Simulation summary

- Hf₂ZnN (R3̄m), (112̄0) face, 6.4 Å film: r²SCAN average nearest-neighbor distance ⟨dNN⟩ 2.288 angstrom, slab thickness d between the centres of the outermost atoms 4.784 angstrom, shortest interatomic distance 2.065 angstrom
- AuAlS₂ (Ibam), silicon-on-aluminum substitution, 1 in 8: rev-vdW-DF2 calculated widest band gap in the vicinity of the Fermi level 0.859 eV, calculated energy gap between occupied and unoccupied states 0.000 eV
- GaPt₃Ag₁₂ (Im3̄m): PET-MAD-S 1.6 (machine-learned potential) modulus of rigidity (Hill average) 31.83 GPa, aggregate Young's modulus Y (VRH) 86.54 GPa, frequency of the highest optical mode at Γ in the computed cell 169.8 cm-1, alloy formation enthalpy from the Pm3̄m parent compounds PtAg₃ and GaAg₃ -13.19 meV/atom, ν_VRH 0.359, polycrystalline P-wave velocity 3.469 km s⁻¹
- stannite Cu₂HgGeS₄ (I4̄2m), phosphorus-on-germanium substitution, 1 in 4: HSE calculated widest band gap in the vicinity of the Fermi level 1.023 eV, calculated energy gap between occupied and unoccupied states 0.000 eV [lab value: undoped Cu2HgGeS4 (high-temperature orthorhombic, Pmn21): band gap = 1.6 eV]
- beta1-Cu3Al (Fm-3m), Pd substituting for Al, 25% Pd: HSE DOS near EF (about ±0.4 eV) 0.259 states/eV per atom
- Fe₆PdNi₅ (Cmmm): HSE12s calculated band-gap energy 0.00 eV
- AgC2N2H4S (P-1), neutral Ag vacancy, 60-atom cell: GGA-PBEsol calculated widest band gap in the vicinity of the Fermi level 3.066 eV, calculated energy gap between occupied and unoccupied states 0.000 eV
- CuInHfO₄ (Pmc2₁), neutral hafnium monovacancy, 28-atom cell: AM05 DOS near EF (about ±0.4 eV) 0.364 states/eV per atom
- Ga₃Al₂As₃Sb₂ (Cm), (010) face, 8.3 Å film: HISS+SOC calculated band-gap energy 1.65 eV
- GaAlTeSe (P3m1), neutral Te-on-Se antisite (site 1 of 4), 48-atom cell, from the pure elements: PET-OMat-S+D3(BJ) (machine-learned potential) formation energy 0.39 eV
- HfZr2MoC4 (R3m), (11-20) surface, 6.5 Å film: GGA-PBEsol DOS near EF (about ±0.2 eV) 0.388 states/eV per atom
- Sc₂CrC₂ (C2/m), titanium-on-scandium substitution (4-fold site), 1 in 12: r²SCAN unit cell dimension a 10.17 angstrom, unit-cell parameter b 4.672 angstrom, c-axis length 6.197 angstrom, doped-site bond distance d_avg, averaged over the 4 nearest neighbours 2.181 angstrom, relative change in mean atomic volume -1.627 %
- tetragonal SrTiO₃ (I4/mcm), tantalum-on-strontium substitution, 1 in 8: r²SCAN M_tot per cell 3 Bohr magnetons
- AuCuTeSe₃ (P2₁/m), polonium-on-tellurium substitution, 1 in 8: TM calculated energy gap between occupied and unoccupied states 0.000 eV
- Sc₂FeIn (P4/mmm): LDA (remark: doubtful: it includes the strain energy of another functional's geometry) heat of formation -0.40 eV atom⁻¹
- InSiS3 (C2/m): rev-vdW-DF2 volume per atom 22.0 Å³ per atom